DFT results

Crystal & System & Theory & Remark & Result \\
\hline
unsupported 8-cation-layer HfO$_2$ (100) slab cleaved from the tetragonal P42/nmc phase & indexed with a = 3.6 Å, b = 3.6 Å, c = 5.2 Å, (2×1) surface cell, unpassivated & one-shot HSE06 on r²SCAN+rVV10 orbitals and geometries & not checked against measurements; it may have no barrier to the lower form; only metastable; the k-mesh can miss a band edge & electron affinity (from the bulk band edge, face with the higher vacuum level) 3.11 eV; electron affinity (from the bulk band edge, face with the lower vacuum level) 1.51 eV \\
a free-standing (100) film of 6 cation layers cut from antipolar orthorhombic (Pbca) Hf0.5Zr0.5O2 & indexed on a 10.0 × 5.2 × 5.1 Å cell, Hf and Zr in alternate planes, with 1 × (O added as a peroxide) on each face per 27 Å² cell & r²SCAN+rVV10 & not checked against measurements; the k-mesh can miss a band edge & electron affinity (from the bulk band edge, mean of both faces) 3.35 eV \\